{"compound": "Ta4SeS7", "space_group": "R3m, No. 160", "method": "DFT-LDA", "remark": "doubtful: it includes the strain energy of another functional's geometry", "mixing enthalpy with respect to R-3m TaSe2 and R-3m TaS2 [meV per atom]": -0.034}